Calculated properties

Q: What does PBE give for scandium indium aluminum nitride (Sc2InAlN4) [Pmmm, #47]?
A: The hole effective mass (harmonic mean over directions) is 0.385 mₑ.

Task: estimate the SCAN result for LaYO3 (lanthanum yttriate) [P3m1, #156] (+1.5% uniaxial strain along [0001]).
Answer: hole effective mass (harmonic mean over directions) 1.191 mₑ, energy relative to the unstrained structure 0.958 meV atom⁻¹ and axial stress under uniaxial loading (tensile positive) 1.661 GPa

Q: What does r2SCAN give for magnesium indium aluminum oxide (MgInAlO4) [Imma, #74] (-2.25% biaxial strain in the (001) plane, other dimensions held)?
A: The hole effective mass (harmonic mean over directions) is 1.424 mₑ, the energy relative to the unstrained structure is 13.58 meV atom⁻¹ and the mean in-plane normal stress in the tension-positive convention is -8.795 GPa.

Task: estimate the r²SCAN+rVV10 result for potassium lanthanum zirconium oxide (KLaZr2O6) [I-42m, #121] (+1.2% biaxial strain in the (001) plane).
Answer: hole effective mass (harmonic mean over directions) 1.366 mₑ

Q: What does GFN1-xTB (tight binding) give for beta-trisilicon tetranitride [P63/m, #176] (-1.6% uniaxial strain along [0001])?
A: The hole effective mass (harmonic mean over directions) is 1.744 mₑ, the energy relative to the unstrained structure is 3.016 meV atom⁻¹ and the axial stress under uniaxial loading (tensile positive) is -5.355 GPa.

Task: estimate the LDA result for Pb2SSe [C2/m] (remark: doubtful: the gap is so narrow that the bands may be inverted).
Answer: hole effective mass (harmonic mean over directions) 0.109 mₑ

Task: estimate the GFN1-xTB (tight binding) result for Si2GeN4 [P21/m, #11] (+3.6% shear strain between [100] and [010]).
Answer: hole effective mass (harmonic mean over directions) 2.062 mₑ, energy relative to the unstrained structure 2.795 meV atom⁻¹ and σ_shear 2.102 GPa

Q: What does GLLB-SC give for ScAl4BN6 [P3m1, #156] (on the lattice of YAl4BN6)?
A: The hole effective mass (harmonic mean over directions) is 0.866 mₑ.

Task: estimate the PBEsol result for titanium platinum nickel germanide (Ti4Pt3NiGe4) [R3m, #160].
Answer: hole effective mass (harmonic mean over directions) 0.799 mₑ

Q: What does LDA give for SbSBr (antimony sulfide bromide) [Pnma, #62] (on the lattice of SbSI) (remark: doubtful)?
A: The hole effective mass (harmonic mean over directions) is 2.804 mₑ.

Task: estimate the PBE+D3(BJ) result for SnF2Br2 [Cmmm] (remark: doubtful).
Answer: hole effective mass (harmonic mean over directions) 3.923 mₑ

Q: What does PBEsol give for GeSi2O6 [C2, #5] (remark: doubtful)?
A: The hole effective mass (harmonic mean over directions) is 3.382 mₑ.

Task: estimate the PBEsol result for tantalum vanadium oxide (TaVO5) [Pmn21, #31] (on the lattice of TaNbO5).
Answer: hole effective mass (harmonic mean over directions) 2.407 mₑ

Task: estimate the PBEsol result for AlBN2 [P-4m2, #115] (+2% biaxial strain in the (110) plane).
Answer: hole effective mass (harmonic mean over directions) 0.680 mₑ, energy relative to the unstrained structure 8.552 meV atom⁻¹ and mean in-plane normal stress in the tension-positive convention 8.462 GPa

Task: estimate the PBE result for AlBNP [P3m1].
Answer: hole effective mass (harmonic mean over directions) 0.396 mₑ

Task: estimate the PBEsol result for yttrium gallium aluminum nitride (YGaAl2N4) [P-42m, #111] (+5.4% shear strain between [110] and [001]).
Answer: hole effective mass (harmonic mean over directions) 1.832 mₑ, energy relative to the unstrained structure 8.421 meV atom⁻¹ and σ_shear 4.056 GPa

Task: estimate the PBE result for lead cadmium telluride (Pb3CdTe4) [R-3m, #166] (remark: doubtful: the gap is so narrow that the bands may be inverted).
Answer: hole effective mass (harmonic mean over directions) 0.225 mₑ

Task: estimate the rVV10 result for PdPtS4O10 [P-1, #2] (on the lattice of PdPtSe4O10) (remark: doubtful).
Answer: hole effective mass (harmonic mean over directions) 1.474 mₑ

Task: estimate the LAK result for Ti3SiO8 [P2/m] (-3.6% biaxial strain in the (001) plane).
Answer: hole effective mass (harmonic mean over directions) 5.545 mₑ

Q: What does LDA give for GeSi5N8 [I-4, #82] (+0.75% uniaxial strain along [110]) (remark: doubtful)?
A: The hole effective mass (harmonic mean over directions) is 1.270 mₑ.

Q: What does PBE give for ZnSiN2 (zinc silicon nitride) [P3m1, #156] (-1% uniaxial strain along [0001])?
A: The hole effective mass (harmonic mean over directions) is 0.601 mₑ, the energy relative to the unstrained structure is 1.284 meV atom⁻¹ and the axial stress under uniaxial loading (tensile positive) is -3.449 GPa.

Task: estimate the optB88-vdW result for BiSbS3 [C2, #5] (+3% biaxial strain in the (001) plane).
Answer: hole effective mass (harmonic mean over directions) 0.732 mₑ

Q: What does PBE give for Ba2SrSi6N2O12 [P3, #143] (at 12 GPa)?
A: The hole effective mass (harmonic mean over directions) is 1.963 mₑ.

Task: estimate the PBE result for PbSiCTe [R3m, #160] (remark: doubtful: the gap is so narrow that the bands may be inverted).
Answer: hole effective mass (harmonic mean over directions) 0.518 mₑ